| crystal | space group | case | method | result | measured |
|---|---|---|---|---|---|
| SnGeSi4 | No. 119 | - | PET-OMat-S (machine-learned potential) | wavenumber of the lowest-lying optical phonon at the Brillouin zone centre (negative if imaginary) 81.38 1/cm | - |
| AsSeCl | No. 156 | at 4 GPa | HSE06+D3 | wavenumber of the lowest-lying optical phonon at the Brillouin zone centre (negative if imaginary) 112.4 1/cm | - |
| Y3Zn2CdIn6 | No. 12 | +2% uniaxial strain along [010] | hybrid DFT (HSE06) | wavenumber of the lowest-lying optical phonon at the Brillouin zone centre (negative if imaginary) 45.21 1/cm | - |
| wurtzite AlP | No. 186 | - | DFT (PBEsol) | wavenumber of the lowest-lying optical phonon at the Brillouin zone centre (negative if imaginary) 99.04 1/cm; lattice thermal conductivity (κ_xx + κ_yy + κ_zz)/3 at 300 K 75.30 W m-1 K-1; κ_L perpendicular to c at 300 K 75.98 W m-1 K-1; c-axis phonon thermal conductivity κ_ph at T = 300 K 73.92 W m-1 K-1; isotopically pure lattice thermal conductivity κ_pure at 300 K, averaged over x, y and z 75.30 W m-1 K-1 | AlP (F-43m): thermal conductivity 0.9 W/(cm K) (300 K); AlP (sphalerite, F-43m): thermal conductivity 92 W/(m K) (300 K); AlP (zincblende, F-43m): thermal conductivity 90 W/(m K) (298 K) |
| Fr2Tl2I3Br | Pm | +2% uniaxial strain along [001] | DFT (PBEsol) | wavenumber of the lowest-lying optical phonon at the Brillouin zone centre (negative if imaginary) 14.80 1/cm | - |
| Sr2SeH2 | I4/mmm | +6.75% shear strain between [110] and [001] | r²SCAN+D3(BJ) | wavenumber of the lowest-lying optical phonon at the Brillouin zone centre (negative if imaginary) 85.39 1/cm; orientationally averaged electronic relative permittivity ε_r,∞ 4.585; static refractive index n(0) averaged over directions 2.141 | - |
| Pt4Sb | I4/m | - | DFT (PBEsol) | wavenumber of the lowest-lying optical phonon at the Brillouin zone centre (negative if imaginary) 80.92 1/cm | - |
| ZnSb2 | No. 98 | - | DFT (PBEsol) | wavenumber of the lowest-lying optical phonon at the Brillouin zone centre (negative if imaginary) 41.78 1/cm | - |